Calculated properties

Compound & Symmetry & System & Functional & Remark & Result \\
\hline
Ca2CdHgGe2 & P-4m2, No. 115 & - & r²SCAN & - & calculated E_gap 0.00 eV \\
AgCuAl & P21/m, No. 11 & - & PBEsol & - & mean atomic volume 14.2 Å³/atom \\
MgZnSn3O8 & Cm, No. 8 & neutral missing O atom (v(O)) (site 3 of 6), 26-atom cell, from the pure elements & r²SCAN & - & formation enthalpy 4.10 eV \\
LiB6C & Amm2, No. 38 & substitutional Be on the Li site (Be(Li)), 1 in 8 & PBEsol & - & substitutional energy 2.28 eV \\
Sc4RuZnGa2 & R-3m & (10-10) surface, 5.3 Å film & BEEF-vdW & doubtful: it includes the strain energy of another functional's geometry & surface energy 1.53 J/m^2 \\
PbSi5Ge6 & P3m1, No. 156 & neutral missing Ge atom (v(Ge)) (site 2 of 6), 36-atom cell, from the pure elements & HSE06 & doubtful: it includes the strain energy of another functional's geometry & formation enthalpy -0.17 eV \\
Hf6InSb & Pm-3, No. 200 & substitutional Sn on the Sb site (Sn(Sb)), 1 in 4 & r²SCAN & - & density of electronic states g(E) within roughly 0.4 eV on either side of the Fermi level 1.010 states/eV per atom \\
Y8Te & P-62m, No. 189 & - & PBEsol & - & density of electronic states g(E) within roughly 0.4 eV on either side of the Fermi level 1.273 states/eV per atom \\
Mg2Cd5HgS8 & Fmm2, No. 42 & - & HSE06 & - & crystal density 4.462 g/cc; mean NN distance 2.514 Å; a-axis lattice constant 8.266 Å; b-axis length 8.266 Å; c-axis length 23.26 Å; Cd–neighbour distance averaged over the 4 closest atoms 2.548 Å \\
Hf2SnS3Se3 & P3m1 & neutral S vacancy (site 2 of 3), 63-atom cell & r2SCAN+D3(BJ) & - & mean outward relaxation of the nearest neighbours around the defect 0.079 Å; maximum host-atom displacement 0.572 Å \\
Ta3WMo8 & Immm & (001) surface, 4.8 Å film & PBEsol & - & calculated E_gap 0.00 eV \\
Sr3Ti2AlO9 & P-3m1, No. 164 & neutral missing Ti atom (v(Ti)), 45-atom cell & r²SCAN & - & density of electronic states g(E) within roughly 0.4 eV on either side of the Fermi level 0.648 states/eV per atom \\